{"compound": "AuIn3As2Te2", "space_group": "P-4m2", "system": "on the lattice of AgIn3As2Te2", "method": "TASK", "computed band gap [eV]": 0.00}
{"compound": "ordered CdS0.5Se0.5", "space_group": "P-4m2, No. 115", "system": "+3% biaxial strain in the (110) plane", "method": "GW (G0W0@HSE06)", "computed band gap [eV]": 1.82}
{"compound": "h-BN", "space_group": "P6_3/mmc, No. 194", "system": "+3.6% shear strain between [11-20] and [0001]", "experiment": "unstrained BN (hexagonal (h-BN), P63/mmc): band gap 5.8 eV (reflection)", "method": "QSGW", "remark": "doubtful: the step to a band edge, which was taken from another method's bands, may not hold here", "computed band gap [eV]": 6.82}
{"compound": "MgV2S4", "space_group": "C2/m", "system": "on the lattice of MgV2Se4", "method": "HISS", "computed band gap [eV]": 1.79}
{"compound": "InGa2", "space_group": "R-3m, No. 166", "method": "r²SCAN+SOC", "computed band gap [eV]": 0.00}
{"compound": "Au2GeSe2Te", "space_group": "Imm2", "method": "DFT-HSE06", "computed band gap [eV]": 0.00}
{"compound": "ordered AlP0.25Sb0.75", "space_group": "P-4m2, No. 115", "system": "on the lattice of Ga4PSb3", "method": "HSE12s", "computed band gap [eV]": 1.38}
{"compound": "zinc-blende MgSe", "space_group": "F-43m, No. 216", "system": "-2.25% biaxial strain in the (110) plane", "experiment": "unstrained MgSe (zinc blende, F-43m): band gap 4.05 eV (300 K)", "method": "MS1", "computed band gap [eV]": 3.48}
{"compound": "TaVGe", "space_group": "P-62m", "method": "HSE12s", "computed band gap [eV]": 0.00}
{"compound": "LaZnGe", "space_group": "P-6m2, No. 187", "method": "optB88-vdW", "computed band gap [eV]": 0.00}
{"compound": "FrCs3Br4", "space_group": "Cmmm, No. 65", "system": "-2.25% biaxial strain in the (010) plane", "method": "DFT-HSE06", "computed band gap [eV]": 5.38}
{"compound": "ordered Mg0.25Cd0.5Zn0.25Te", "space_group": "R3m, No. 160", "method": "TASK", "computed band gap [eV]": 2.10}
{"compound": "CaAuMgSi2", "space_group": "I-4m2", "method": "DFT (LDA)", "computed band gap [eV]": 0.00}
{"compound": "C15 TiCr2", "method": "EV93", "computed band gap [eV]": 0.00}
{"compound": "ordered LiBeP0.5As0.5", "space_group": "P-6m2, No. 187", "method": "rSCAN", "computed band gap [eV]": 1.52}
{"compound": "W2Ru2CN", "space_group": "Pm, No. 6", "method": "DFT-HSE06", "computed band gap [eV]": 0.00}